{"compound": "YAlN2", "space_group": "P-4m2", "system": "Ge substituting for Al, 1 in 8", "method": "r²SCAN", "ΔE_sub [eV]": 3.45}
{"compound": "CaNi3Cu2", "space_group": "P6/mmm", "system": "Fe substituting for Ni, 1 in 18", "method": "r²SCAN", "lattice constant a [Å]": 4.926, "c-axis lattice parameter [Å]": 3.962, "mean distance between the dopant and its 8 nearest neighbours [Å]": 2.444, "volume change per atom [%]": 0.839}
{"compound": "NaLi₃O₄", "space_group": "Cm", "method": "r²SCAN", "remark": "doubtful", "directional harmonic mean hole mass ⟨1/mh*⟩⁻¹ [mₑ]": 2.305}
{"compound": "Fe₄PdPt₄", "space_group": "I4/mmm", "method": "MACE-MPA-0 (machine-learned potential)", "mean atomic volume [Å³ per atom]": 14.3}
{"compound": "PdSnSe4", "space_group": "C2/m", "system": "sheet, 4 layers", "method": "HSE06+D3", "cleavage energy [J/m^2]": 0.33}
{"compound": "Na₂TcI₆", "space_group": "R3̄", "system": "Te incorporated on the I sublattice, 1 in 24", "method": "rVV10", "density of states N(E) averaged over approximately EF ± 0.4 eV [states/eV per atom]": 0.771}
{"compound": "Mn2Ga2Sn", "space_group": "P-3m1", "method": "vdW-DF-C09", "density of states N(E) averaged over approximately EF ± 0.2 eV [states/eV per atom]": 0.551, "spin polarization near the Fermi level [%]": 6.65, "maximum spin magnetic moment on a single atom [μ_B]": 2.241}
{"compound": "zirconium disulfide", "space_group": "P2₁/m", "system": "(100)-oriented surface, 14.4 Å film", "expt.": "bulk ZrS2 (P-3m1): band gap 1.7 eV", "method": "r2SCAN+rVV10", "calculated band gap Eg [eV]": 1.40}